Simulation summary

Pca2₁ Hf₀.₅Zr₀.₅O₂ with Gd on 12.5% and Nb on 12.5% of the cation sites (zero stress, single Hf₁₂Zr₁₂Gd₄Nb₄O₆₄ SQS, homogeneous polarization switching via the tetragonal phase) was studied in PBEsol (remark: the same calculation in r2SCAN+rVV10 missed its lab check; real films switch at far lower fields), where its homogeneous-switching coercive field from the path's steepest slope, forward equals 7.5 MV/cm and its theoretical intrinsic coercivity from the steepest slope of the polarization-reversal path, backward equals 9.2 MV/cm.
polar orthorhombic (Pca21) HfO2 ((001) film at +1% biaxial strain, uniform polarization reversal with oxygen crossing the cation planes, through Pbcm) was studied in PBEsol (remark: the same calculation in r2SCAN+rVV10 missed its lab check; real films switch at far lower fields), where its homogeneous-switching coercive field from the path's steepest slope, forward equals 17.6 MV/cm and its theoretical intrinsic coercivity from the steepest slope of the polarization-reversal path, backward equals 17.6 MV/cm.
polar orthorhombic Hf₀.₅Zr₀.₅O₂ (space group Pca2₁) ((111) layer under equibiaxial strain of -1%, one Hf₁₆Zr₁₆O₆₄ special quasi-random cell, domain-wall-free switching with interchange of spacer and polar sublayers) was studied in r2SCAN+rVV10 (remark: this method missed its lab check; real films switch at far lower fields), where its homogeneous-switching coercive field from the path's steepest slope, forward equals 14.2 MV/cm and its theoretical intrinsic coercivity from the steepest slope of the polarization-reversal path, backward equals 13.9 MV/cm.
Within PBEsol, wurtzite-type GaN with gadolinium substituted on 8.33% of the cation sites ((0001)-oriented film at -2% epitaxial strain, biaxial, one Ga₄₄Gd₄N₄₈ special quasirandom structure, uniform switching through the hexagonal layered (h-BN-type) phase) (remark: the same calculation in r2SCAN+rVV10 missed its lab check; real films switch at far lower fields) is found to have a homogeneous-switching coercive field from the path's steepest slope, forward of 48.4 MV/cm and a theoretical intrinsic coercivity from the steepest slope of the polarization-reversal path, backward of 49.2 MV/cm.
(Ca, Hf)-codoped w-AlN with Ca on 4.17% and Hf on 4.17% of cation sites (zero external stress, single Al₄₄Ca₂Hf₂N₄₈ SQS cell, concerted ferroelectric switching via layered hexagonal geometry) was studied in r2SCAN+rVV10 (remark: this method missed its lab check; real films switch at far lower fields), where its homogeneous-switching coercive field from the path's steepest slope, forward equals 27.0 MV/cm and its theoretical intrinsic coercivity from the steepest slope of the polarization-reversal path, backward equals 26.8 MV/cm.
Within PBEsol, (Zn, Si)-codoped w-GaN with Zn on 4.17% and Si on 4.17% of cation sites (zero external stress, single Ga₄₄Zn₂Si₂N₄₈ SQS cell, concerted ferroelectric switching via layered hexagonal geometry) (remark: the same calculation in r2SCAN+rVV10 missed its lab check; real films switch at far lower fields) is found to have a homogeneous-switching coercive field from the path's steepest slope, forward of 39.8 MV/cm and a theoretical intrinsic coercivity from the steepest slope of the polarization-reversal path, backward of 40.3 MV/cm.
Within r²SCAN, wz-Al₀.₆₇Sc₀.₃₃N with Si and compensating vacancies on 12.5% and 4.17% of the cation lattice sites, respectively (zero external stress, single Al₂₄Sc₁₆Si₆N₄₈ SQS cell, concerted ferroelectric switching via layered hexagonal geometry) (remark: the same calculation in r2SCAN+rVV10 missed its lab check; real films switch at far lower fields) is found to have a homogeneous-switching coercive field from the path's steepest slope, forward of 18.6 MV/cm and a theoretical intrinsic coercivity from the steepest slope of the polarization-reversal path, backward of 17.7 MV/cm.
polar orthorhombic (Pca21) Hf0.5Zr0.5O2 with Sn on 6.25% of the cation sites and uncompensated vacancies on 3.12% of the O sites (stress-free, one quasi-random Hf15Zr15Sn2O62 cell, uniform polarization reversal with oxygen crossing the cation planes, through Pbcm) was studied in LDA (remark: the same calculation in r2SCAN+rVV10 missed its lab check; real films switch at far lower fields), where its homogeneous-switching coercive field from the path's steepest slope, forward equals 14.9 MV/cm and its theoretical intrinsic coercivity from the steepest slope of the polarization-reversal path, backward equals 15.1 MV/cm.